Formula, Symmetry, Theory, Result
Cr₂O₈PbRb₂, "R3̄m, No. 166", DFT (r2SCAN), average Bader volume of Rb 23.1 Å³; average Bader volume of Pb 21.2 Å³; average Bader volume of Cr 7.1 Å³; average Bader volume of O 15.9 Å³
FrIrF6, C2/m, DFT (r2SCAN), average Bader volume of Fr 41.1 Å³; average Bader volume of Ir 10.9 Å³; average Bader volume of F 16.5 Å³
AuHfZn₂, "Cmcm, No. 63", DFT (r2SCAN), average Bader volume of Hf 15.2 Å³; average Bader volume of Au 23.0 Å³; average Bader volume of Zn 14.2 Å³
AgInMgY, "F4̄3m, No. 216", DFT (r2SCAN), average Bader volume of Y 16.9 Å³; average Bader volume of Mg 7.2 Å³; average Bader volume of Ag 30.2 Å³; average Bader volume of In 35.5 Å³